At the r2SCAN meta-GGA level, Mn-for-Co substitution at the Σ5 (310)[001] STGB of fluorite-structured CoSi2 (1.12 solute atoms per nm²) (remark: a lower structure may exist) shows a nearest-neighbor Mn-Si distance (shortest) of 2.38 Å, a nearest-neighbor Mn-Co distance (shortest) of 2.51 Å, a net atomic charge of the Mn solute from Bader analysis of 0.59 e, an increase in normal expansion over the pure, solute-free grain boundary of 0.02 Å and a Mn solute magnetic moment of 3.08 Bohr magnetons.